Na2ZnHgH6 (space group Fm-3m) | WC (remark: doubtful: the cell and its end members may not have kept one structure) | alloy formation enthalpy from the Pm-3m parent compounds NaZnH3 and NaHgH3 12.04 meV/atom